BaCu₂Si₃ (Cmcm, No. 63) by r2SCAN => 450 nm reflectance 46 %, 550 nm reflectance 49 %, 633 nm reflectance 51 %, 650 nm reflectance 51 %
Sc₂ZrAu₄Zn₂ (Amm2, No. 38) by r2SCAN => 450 nm reflectance 50 %, 550 nm reflectance 57 %, 633 nm reflectance 58 %, 650 nm reflectance 58 %
MgMnCu₄In₂ (P4/mmm, No. 123) by r2SCAN => 450 nm reflectance 54 %, 550 nm reflectance 55 %, 633 nm reflectance 55 %, 650 nm reflectance 55 %
Sc₃PdGa₂AlGe₂ (Amm2, No. 38) by r2SCAN => 450 nm reflectance 52 %, 550 nm reflectance 51 %, 633 nm reflectance 52 %, 650 nm reflectance 52 %